r2SCAN run on Au3Pd6V (No. 11) finished: mean V Bader volume = 10.0 Å3, mean Pd Bader volume = 15.6 Å3, mean Au Bader volume = 17.4 Å3
r2SCAN run on SnPd6TeS (No. 107) finished: mean Pd Bader volume = 16.6 Å3, mean Sn Bader volume = 15.5 Å3, mean Te Bader volume = 24.2 Å3, mean S Bader volume = 19.3 Å3